COS/m-ZrO$_{2}$(-111) (clean surface), coverage 0.75 per nm², intact by r2SCAN+rVV10 -> slab deformation energy 1.88 eV, adsorbate distortion energy 2.44 eV, interaction energy of the deformed adsorbate and surface -5.73 eV, E$_{c}$^nl contribution to E$_{ads}$ -0.32 eV, ΔZPVE upon adsorption 0.07 eV, highest harmonic ν̃ of the adsorbate 1441 cm^-1
SiH3(NMe2) adsorbed on Si(111), with one F on each top Si atom, coverage 0.87 per nm², intact by r2SCAN+rVV10 (remark: an idealized termination) -> slab deformation energy 0.13 eV, adsorbate distortion energy 0.03 eV, interaction energy of the deformed adsorbate and surface -0.59 eV, E$_{c}$^nl contribution to E$_{ads}$ -0.29 eV
MeOH adsorbed on hydroxylated α-Al2O3(1-102), with 4.1 terminal OH and 4.1 bridging OH per nm², coverage 0.82 per nm², intact by r2SCAN+rVV10 -> slab deformation energy 0.44 eV, adsorbate distortion energy 0.13 eV, interaction energy of the deformed adsorbate and surface -2.43 eV, E$_{c}$^nl contribution to E$_{ads}$ -0.24 eV, ΔZPVE upon adsorption 0.08 eV, highest harmonic ν̃ of the adsorbate 3129 cm^-1
hexafluorobutadiene adsorbed on Si0.5Ge0.5(100), with OH on each dimer's Si and H on its Ge, on alternate sides of the row, coverage 0.82 per nm², intact by r2SCAN+rVV10 (remark: one random arrangement of the alloy; at best metastable, as a reacted form is lower in r2SCAN+rVV10) -> slab deformation energy 0.01 eV, adsorbate distortion energy 0.01 eV, interaction energy of the deformed adsorbate and surface -0.52 eV, E$_{c}$^nl contribution to E$_{ads}$ -0.26 eV